compound & symmetry & case & theory & bulk modulus K [GPa] & measured \\
\hline
beryllium telluride & Fm3̄m, #225 & - & PET-OMAD-S (machine-learned potential) & 61 & BeTe (F-43m): bulk modulus = 66.8 GPa \\
Co₂IrTa & P4/mmm, #123 & - & PET-OMat-S (machine-learned potential) & 257 & - \\
wurtzite indium arsenide & P6₃mc, #186 & - & PW91 & 49 & InAs (zincblende, F-43m): bulk modulus = 60 GPa \\
BaSrW2O6 & Fm-3m & - & PET-OMat-S (machine-learned potential) & 151 & - \\
Ta₃C₂Si & P6₃/mmc, #194 & - & PBEsol & 263 & - \\
ordered PdGe₀.₅Si₀.₅ & P2₁/m, #11 & - & MACE-MPA-0 (machine-learned potential) & 125 & - \\
zinc tin nitride & R3̄m, #166 & at the lattice parameters of ZnGeN₂ & MACE-MPA-0 (machine-learned potential) & 323 & - \\
Ni₅Co₃Si₈ & Pm, #6 & - & SevenNet-l3i5 (machine-learned potential) & 173 & - \\